DFT results

crystal	space group	system	theory	remark	result
the reaction cyclo[CH(SiH3)CHCHCHCH]* → (Cp)* + SiH3* on Si/Ti-terminated C54-TiSi2(131) (axes a < b < c)	-	-	rev-vdW-DF2	this method missed its lab check	Ea from the adsorbed reactant 0.62 eV; transition-state energy relative to the gas-phase reactant -1.75 eV
amorphous SiO2 slab bearing 4.1 OH per square nanometer of surface	-	band of the Si-O stretch of OH bonded to Si (mixed with the motion of the slab's own bonds; the lower in wavenumber of 2 such; one mode per cell) at the reacting site before the step O-H* + O-Hf(C5H5)(NMe2)2* → (O)2Hf(C5H5)(NMe2)* + HNMe2 (earlier: HfCp(NMe2)3 binds at O-H and loses NMe2 as HNMe2), 1.5 nm² cell	r2SCAN+rVV10	such values missed their lab check in r2SCAN+rVV10; one small patch, and a learned potential made the glass	vibrational frequency in the harmonic approximation 925 1/cm; harmonic frequency ω of the deuterated analog (D for H) 923 1/cm
amorphous In-Ga-Zn oxide (In:Ga:Zn = 1:2:1)	-	O atom (bonded to 1 In, 2 Ga and 1 Zn; 3.78 Å from the defect) at interstitial H (charge -1; as H on metal; nearest metals Ga at 1.7 Å, In at 2.1 Å, In at 2.4 Å, Zn at 2.8 Å and In at 3.0 Å)	HSE06 on r2SCAN geometries	such values missed their lab check; a learned potential made the glass; usually not the lowest form at this charge; includes a lasting rearrangement of the glass; the sign means little, as η is near 1	NQCC C_Q for ¹⁷O 3.58 MHz
the gas-phase dissociation RuCpCl(CO)2 → RuCpCl(CO) + CO	-	-	B2GP-PLYP-D3(BJ)//ωB97X-D3(BJ)	not checked against measurements	bond dissociation energy (BDE) at 0 K 1.68 eV
amorphous In-Zn oxide (In:Zn = 1:3)	-	O atom (bonded to 4 Zn; 3.83 Å from the defect) at interstitial H (charge -1; as a hydroxyl; nearest metals Zn at 2.2 Å, Zn at 2.3 Å, Zn at 2.4 Å, Zn at 2.6 Å and In at 2.8 Å)	r2SCAN	such values missed their lab check; a learned potential made the glass; it may ionize in a larger cell; metals trap two of the electrons, and in HSE06 such forms are almost never as stable as charge +1	NQCC C_Q for ¹⁷O 1.79 MHz; ηQ 0.79
Rh(110) with one Rh atom 4.0 Å below the surface replaced by Mg	-	-	BEEF-vdW on rescaled rev-vdW-DF2 geometries	the same calculation in rev-vdW-DF2 missed its lab check on pure metals	formation energy of substitutional Mg on the Rh site (referenced to the elemental solids) -0.94 eV; segregation energy ΔE_seg referenced to a like site 5.2 Å beneath the surface (negative values favour this site) -0.06 eV
clean (110)-oriented NiAl surface	-	O atom (bonded to C and Si, and to Al of the surface; O-C 1.44 Å, O-Si 1.95 Å, O-surface Al 1.85 Å; one of 2 alike) of intact adsorbed Si(OEt)4, coverage 1.08 per nm²	RPBE ΔSCF on r2SCAN+rVV10 geometries	not checked against measurements; partly dissociated, with a bond stretched by over 18%	core-level O 1s binding-energy shift (relative to O bonded to C and Si in gaseous Si(OEt)4, after adding the adsorbate-free surface's work function) -1.14 eV
PbBr2(s)	-	chain structure, space group Pnma, 4 formula units per primitive cell	r2SCAN+rVV10//rev-vdW-DF2	the same calculation in rev-vdW-DF2 missed its lab check on differences between like compounds; melting and decomposition are ignored; the crystal's vibrations may need more k-points	log₁₀[p_vap(25 °C)/Pa] -17.8; log₁₀[p_vap(425 °C)/Pa] 0.5; log₁₀[p_vap(475 °C)/Pa] 1.4; log₁₀[p_vap(525 °C)/Pa] 2.1; sublimation point at 1 Torr 798 K
gas-phase reaction SiCl3(OtBu) → SiCl3(OH) + Me2C=CH2	-	-	PBE0-D3(BJ)	not checked against measurements	single-step enthalpy barrier at 298 K 185.4 kJ/mol; entropy of activation at 298 K and 1 bar (one step) 18 J/(mol K)
β-Si3N4(0001) with surface densities of 6.0 nm⁻² for NH2 and 6.0 nm⁻² for NH	-	band of the symmetric N-C stretch of CH3 bonded to N (mixed with the rock of CH3 bonded to N; 3 modes per cell) at the reacting site after the step N-H* + Hf(NMe2)4 → N-Hf(NMe2)3* + HNMe2, 1.5 nm² cell	rev-vdW-DF2	such values missed their lab check in r2SCAN+rVV10; the product may have lower forms	intensity-weighted mean harmonic frequency 947 1/cm
Ru	P63/mmc	P replacing Ru at the coherent twin interface with (10-11) twin plane	r2SCAN	-	P Bader charge, tighter site in the fault plane -0.37 e; P nearest-neighbor distance, tighter site in the fault plane 2.45 Å; QTAIM charge of P at a site remote from the fault -0.38 e; nearest-neighbor distance of P far from the fault 2.613 Å; defect relaxation volume away from the fault, in the bulk-like region -1.3 Å3
nitrogen incorporated in place of oxygen in an amorphous oxide of In, Ga and Zn in the atomic ratio 2:1:2	-	at an O site originally bonded to Zn at 1.96 Å, In at 2.10 Å, In at 2.18 Å, In at 2.33 Å	HSE06	a learned potential made the glass; not checked against measurements, and a related check on crystals missed; one site in one model; may include the glass's own relaxation; includes a lasting rearrangement of the glass	charge-state transition level (+1/-1) referenced to the VBM 2.10 eV
single Ag adatom on the Ir(111) surface	-	unreacted with the surface	PBEsol	the same calculation in r2SCAN+rVV10 missed its lab check	adatom adsorption energy vs. free atom, sign chosen so that positive means bound 2.86 eV
gaseous Pd(OAc)2	-	name: bis(acetato)palladium	ωB97M-V//ωB97X-D3(BJ)	not checked against measurements	vertical IE 9.63 eV; IE_ad 9.51 eV; VEA 0.83 eV; adiabatic electron affinity Eea 2.16 eV
lone Mo adatom on the Co-alloyed W(110) surface, with Co in 25% of top-layer sites	-	-	RPBE	not checked against measurements; the added element's arrangement is assumed	minimum activation energy for surface diffusion by hopping 1.110 eV; barrier for replacement of a surface-layer atom by the adatom (exchange process) 1.687 eV
clean molybdenum (110) surface	-	tetrakis(dimethylamido)molybdenum adsorbed on a full inhibitor layer of acetylacetone (enol) (bound by Hacac → C5H7O2* + ½ H2; 3.3 per nm²), 1.54 nm² cell	transition-state theory on r2SCAN+rVV10	not checked against measurements; with estimated vibrations	Arrhenius activation energy for molecular desorption (250 °C) 0.62 eV; log10 A (s⁻¹), molecular desorption, 250 °C 18.6; lg(k_des/s⁻¹), molecular desorption, T = 150 °C 11.3; lg(k_des/s⁻¹), molecular desorption, T = 250 °C 12.7
CH2CHCHC/NbSi2(10-12) (Si-terminated)	-	-	r2SCAN+rVV10//rev-vdW-DF2	the same calculation in rev-vdW-DF2 missed its lab check	formation energy ΔEf with respect to gaseous CH4 and H2 4.23 eV
gas-phase dissociative electron attachment e⁻ + Pt(CO)3(NH3) → Pt(CO)2(NH3)⁻ (as loosely held pieces) + CO	-	-	ωB97M-V//ωB97X-D3(BJ)	not checked against measurements	Eth (thermochemical, 0 K) 0.05 eV
anatase TiO2 with 2 Al for Ti and 1 O vacancy in 16 formula units	-	one quasi-random cell, stress-free, space group P1, the ideal anatase cell's axes a ≤ b	PBEsol on r2SCAN+rVV10 geometries	not checked against measurements	mean Born effective charge Z*aa of O -3.06 e; avg. O Born effective charge (BEC, bb component) -2.88 e; mean Born effective charge Z*cc of O -2.67 e
shorted FeCAP made of (001)-oriented Pca21 Hf0.5Zr0.5O2 and Mo(110) electrodes	-	8 cation planes thick, ordered alloy, bcc Mo strained to fit the film, abrupt single-domain model, polarization counted from cubic fluorite, with W in place of all the outermost cations and 1 O added for each outermost cation at its top interface, polarized toward the top interface	TASK on r2SCAN+rVV10 geometries	not checked against measurements	top-interface n-type SBH change from its stoichiometric value 0.11 eV
polar orthorhombic (Pca21) Hf0.5Zr0.5O2 with Ga on 6.25% of the cation sites and compensating vacancies on 1.56% of the O sites	-	stress-free, one quasi-random Hf15Zr15Ga2O63 cell	r2SCAN+rVV10	not checked against measurements	a-axis length 5.243 Å; b 5.027 Å; c lattice parameter 5.060 Å
zinc-blende SiGe	F-43m	Pt migration by the interstitial mechanism, an ordered alloy, path: the lowest for long-range travel, charge 0	HSE06	not checked against measurements	activation barrier for hopping 0.55 eV; volume of migration, defined as +∂Em/∂p -4.0 Å3; strain derivative of the migration barrier for biaxial strain in the (001) plane (tensile positive), minimum over orientations 25 meV/%; strain derivative of the migration barrier for biaxial strain in the (001) plane (tensile positive), maximum over orientations 33 meV/%; minimum strain derivative of the migration barrier over orientations, uniaxial stress along [110] (tensile strain positive) -13 meV/%; upper limit over orientations of the slope of hopping barrier versus tensile strain, uniaxial loading along [110] 45 meV/%
a shorted capacitor of polar (Pca21) HfO2 (001) between Ni-ended NiSi2(001) electrodes	-	8 cation planes thick, fluorite-type NiSi2 strained to fit the film, abrupt single-domain model, polarization counted from cubic fluorite	HSE06 band edges on the r2SCAN+rVV10 line-up	this method missed its lab check; the electrode is strained by up to 6.7%	n-type SBH (polarization away from the interface) 3.30 eV; electron Schottky barrier height with polarization pointing toward the interface 3.41 eV; hole barrier height for polarization directed away from the interface 2.85 eV; hole Schottky barrier height with polarization pointing toward the interface 2.74 eV
gas-phase dissociative ionization e⁻ + YCl3(SMe2) → YCl2(SMe2)⁺ + Cl + 2 e⁻	-	-	B2GP-PLYP-D3(BJ)//ωB97X-D3(BJ)	not checked against measurements	Eth (thermochemical, 0 K) 11.15 eV